Computed values

## IrMn₃Sc₂ (R3̄m, No. 166)
WC results
calculated band gap: 0.00 eV

## AgS₂Sc (P4̄2₁m, No. 113)
GGA-PBEsol results
energy of formation: -1.25 eV/atom

## AuPtRuV (Pmmm, No. 47), (100) biaxial strain, ε = -3%
PBEsol+DMFT results
largest lasting moment of a d shell in the paramagnet: 0.757 μB
largest instantaneous moment of a d shell: 2.010 μB
mass enhancement of the quasiparticles: 1.547

## BaMg3La2 (P4/mmm), -1.5% uniaxial strain along [110]
HSE results
lowest optical phonon at the zone centre (negative if imaginary): 55.86 cm⁻¹

## CaCl₆RbSb (P312, No. 149)
HISS+SOC results
volume: 34.4 Å³/atom

## AsBaGeRh₂ (I4mm, No. 107)
rev-vdW-DF2 results
remark: without LO-TO splitting
top optical phonon: 248 cm-1

## LiPt₂Y (I4/mmm, No. 139)
PET-OMAD-S (machine-learned potential) results
energy of formation: -0.87 eV/atom

## CaF₂MgS (P4mm, No. 99)
GGA-PBEsol results
remark: doubtful
hole mass (harmonic mean over directions): 0.795 m_e